Computed values

β-gallium(III) oxide [C2/m], interstitial gallium neighboring a magnesium atom occupying a gallium lattice site, charge +1, spin 1/2, on the Ga site with 6 O at a mean 2.00 Å, about C1 symmetry, nucleus: O with 4 Ga at 1.90 to 2.11 Å, 1.91 Å from the atom with the most spin
functional: PBEsol on HSE06 geometries
remark: this charge is never the stable one
isotropic hyperfine parameter a for ¹⁷O: -76.8 MHz
axial component of the ¹⁷O hyperfine tensor, (A∥ − A_iso)/2: -7.93 MHz
¹⁷O quadrupolar coupling constant CQ: 2.00 MHz
net spin within the atom's Voronoi cell: 0.059 electrons

Mo [Im-3m], Mn-O pair (Mn on Mo's site and interstitial O), 108-site supercell, 1.88 Å apart, sharing no host neighbours, O beside 5 Mo
functional: r2SCAN
shortest O-Mo interatomic distance: 1.97 Å

gallium(III) nitride (GaN), platinum atom occupying a gallium lattice site, charge -1, spin 1, about C3v symmetry, nucleus: Ga with 4 N at 1.93 to 1.95 Å, 6.38 Å from the atom with the most spin, mean of 6 alike
functional: DD-PBE0 on HSE06 geometries
remark: the isotropic part lacks core polarization
isotropic hyperfine parameter a(⁶⁹Ga): 3.27 MHz
b(⁶⁹Ga) (axial hf term, A∥ = a + 2b): 0.27 MHz

initially clean Ta(110) after adsorption of 3.3 O atoms per nm², 0.92 nm² cell
functional: rev-vdW-DF2//r²SCAN+rVV10
remark: r2SCAN+rVV10 missed its lab check on level shifts
work function (WF): 4.59 eV
work function shift with respect to the unmodified surface: -0.34 eV

the reaction SiH2I2* → SiHI2* + H* on Si-terminated TaSi2(10-12) precovered with 7.9 CH3O per nm², 1.53 nm² cell
functional: harmonic transition-state theory on rev-vdW-DF2
remark: this method missed its lab check on clean surfaces' barriers; the layer has a lower arrangement that the search missed; the surface itself rearranges; counts from the reactant's rearranged layer; the top may be too high, as its layer is in a higher form than the reactant's; the search may have missed a lower arrangement of the layer; may include a further rebuilding of the surface
log10 of the unblocked reaction probability per gas-surface encounter at 300 °C (no blocking by the layer): -13.5

aqueous conversion of [Ta(C5H9NO2)(OH)5] (octahedral, singlet, ligand bound by 1 carboxyl O, protonated at amine N) to [Ta(C5H8NO2)(OH)4] (octahedral, singlet, ligand bound by 1 amine N and 1 carboxyl O), balanced by liquid water; ligand, in any protonation state: L-prolinate
functional: ωB97M-V/SMD//B3LYP-D4 with no outer waters
remark: not checked against measurements
ΔG⦵ at 25 °C: -18.1 kJ mol⁻¹

S on O's site near the interface of amorphous HfO2 on monolayer MoS2, 0.9 Å into the amorphous HfO2 from interface 2, at a site bonded to 3 Hf
functional: HISS
remark: one site in one model; a nearby site is lower; a lower state of another sort isn't counted; includes a wider rearrangement of the stack; the same calculation in HSE06 missed its lab check
spacing of the (q/q−1) and (q+1/q) charge transition levels, U_eff = ε(q/q−1) − ε(q+1/q), at q = +1: -1.29 eV

RhF6 + TiCl4 → RhClF5 + TiCl3F (gas-phase ligand exchange)
functional: ωB97X-D3(BJ)
entropy of reaction at 298 K and 1 bar: 40.5 J/(mol K)
reaction zero-point energy change ΔE_ZPE: -3.4 kJ mol⁻¹

Pt/Co(0001) (single adatom, 3% biaxial tensile strain)
functional: RPBE
remark: not checked against measurements
activation energy for adatom hopping along the easiest direction: 0.161 eV

dissociation of adsorbed cyclo[CCCH2CH2CCCH2CH] into cyclo[CCCH2CH2CCCHCH]* and H* on Ir(100)
functional: harmonic transition-state theory on r²SCAN+rVV10//rev-vdW-DF2
remark: the same calculation in rev-vdW-DF2 missed its lab check on barriers
log10(kf/s⁻¹) at 200 °C: 4.6
log10(kf/s⁻¹) at 300 °C: 6.3
log10(kf/s⁻¹) at 400 °C: 7.5
log10 of the reverse reaction rate per site in s⁻¹ at unit coverages and 300 °C: 2.6

gaseous SiFBrI, name: bromofluoroiodosilyl radical
functional: binary-encounter-Bethe (BEB) theory on G0W0 levels//ωB97X-D3(BJ)
remark: not checked against measurements
total electron-impact ionization cross section at 10 eV: 0.0992 Å²
total electron-impact ionization cross section at 12 eV: 0.887 Å²
total electron-impact ionization cross section at 15 eV: 3.04 Å²
total electron-impact ionization cross section at 20 eV: 6.26 Å²
total electron-impact ionization cross section at 30 eV: 10.3 Å²
total electron-impact ionization cross section at 50 eV: 13.0 Å²

ordered Hf0.5Zr0.5O2 [Pc], gold atom occupying a hafnium lattice site, polar orthorhombic phase, Hf and Zr in alternate (001) planes, charge 0, spin 1/2, about C1 symmetry, nucleus: Hf with 7 O at 2.05 to 2.25 Å, 4.56 Å from the atom with the most spin
functional: r²SCAN on HSE06 geometries
net spin within the atom's Voronoi cell: 0.000 electrons